DFT results

[HISS] Cu-on-Ga substitutional defect near the amorphous Al2O3/amorphous InGa3Zn2O8 heterointerface, 0.4 Å into the amorphous InGa3Zn2O8 from interface 1, at a site bonded to 4 O, Fermi level at the VBM of amorphous InGa3Zn2O8, against fcc Cu and α-Ga (remark: one site in one model; a hybrid's energy for a metal is a doubtful reference; not checked against measurements): formation energy (charge 0) = 5.04 eV, formation energy (charge -1) = 6.54 eV
[DFT-HSE06] chlorine interstitial (Cl_i) in a-In-Ga-Zn-O with In:Ga:Zn = 1:2:1, site where it sits as a chloride ion in charge state -1, Cl bonded to two Zn atoms at 2.27 and 2.57 Å, E_F at the CBM, relative to ½Cl2 (remark: a learned potential made the glass; not checked against measurements; one site in one model): formation energy (charge -1) = -0.62 eV
[DFT-HSE06] C-for-Si substitution in the near-interface region of the SiO2/4H-SiC(11-20) stack, 0.9 Å into the 4H-SiC from interface 1, at a site bonded to 3 C + 1 O, Fermi level at the VBM of 4H-SiC, against graphite and Si (remark: one site in one model; not checked against measurements): formation energy (charge +2) = 4.86 eV, formation energy (charge +1) = 4.46 eV, formation energy (charge 0) = 4.19 eV, formation energy (charge -1) = 7.29 eV, formation energy (charge -2) = 10.71 eV
[r2SCAN+rVV10//rev-vdW-DF2] OH adsorbed on Ir(211) with a precoverage of 1.8 CH2CHCH2 nm⁻², 1.09 nm² of surface per periodic cell (remark: the same calculation in rev-vdW-DF2 missed its lab check on clean surfaces): formation energy (against H2O(g) and H2(g)) = -0.67 eV, change in adsorption energy from the clean surface (positive if weaker) = 0.16 eV